With LDA, we obtain for the (100) face of CuGeSiP3 (space group Cm) a surface energy of 1.11 J/m².
With r²SCAN+U+rVV10, we obtain for the (025) face of Fe3MnO5 (space group Cmcm) (remark: may be polar) a surface energy of 1.40 J/m².
Calculations on the (012) face of CoFe3B4 (space group Pm) with r2SCAN yield a surface energy of 2.13 J/m².
With r²SCAN+rVV10, we obtain for the (116) surface of Ag2HgSnTe4 (space group I-4) (remark: perhaps lowered by a distortion) a surface energy of 0.42 J/m².
Calculations on the (110) surface of Mn3Pd5 (space group Cmmm) with r2SCAN yield a surface energy of 1.81 J/m².
With r2SCAN, we obtain for the (110) face of Sn3BaS4 (space group Pm) (remark: perhaps lowered by a distortion) a surface energy of 0.29 J/m².
Calculations on the (11-21) face of Al3Hf5C (space group P63/mcm) with r2SCAN yield a surface energy of 2.14 J/m².
Calculations on the (11-20) face of Zn3TeSe2 (space group P3m1) with r²SCAN+rVV10 yield a surface energy of 0.46 J/m².
Calculations on the (100) face of Al2CoFe (space group P4/mmm) with r2SCAN yield a surface energy of 2.14 J/m².
With r²SCAN+rVV10, we obtain for the (101) face of Ga3KGe (space group I4mm) a surface energy of 0.68 J/m².
With r2SCAN, we obtain for the (10-10) face of Ga2CoHf6 (space group P-62m) a surface energy of 1.95 J/m².
With r2SCAN, we obtain for the (010) face of In2Mn2Ge (space group P-3m1) a surface energy of 0.81 J/m².
Calculations on the (112) face of Cu2SeCl (space group I-42d) with r²SCAN+rVV10 yield a surface energy of 0.38 J/m².
Calculations on the (0001) face of IrY3O6 (space group R-3) with r2SCAN yield a surface energy of 1.28 J/m².
Calculations on the (101) face of RhO2 (space group P42/mnm) with r2SCAN yield a surface energy of 1.74 J/m².
With r2SCAN, we obtain for the (211) surface of Ba6Ga2O8(O2) (space group I4/m) a surface energy of 0.68 J/m².
Calculations on the (131) surface of C49 HfSi2 (space group Cmcm) with PBEsol yield a surface energy of 1.75 J/m².
With r²SCAN+rVV10, we obtain for the (331) face of BiAuSr2 (space group Fm-3m) a surface energy of 0.67 J/m².
Calculations on the (111) face of Zn15CdSi8O40 (space group P1) with r2SCAN (remark: may be polar) yield a surface energy of 1.03 J/m².
With r2SCAN, we obtain for the (110) face of BiPtMg (space group F-43m) a surface energy of 0.84 J/m².
Calculations on the (112) surface of Hf3Pb (space group I4/mmm) with r2SCAN yield a surface energy of 1.42 J/m².
Calculations on the (10-17) face of Hf4N3 (space group R3m) with r2SCAN yield a surface energy of 1.87 J/m².
Calculations on the (100) face of Gd2SrO4 (space group Pnma) with r²SCAN+rVV10 yield a surface energy of 1.27 J/m².
Calculations on the (331) face of ZnBePtRh (space group F-43m) with r2SCAN yield a surface energy of 2.17 J/m².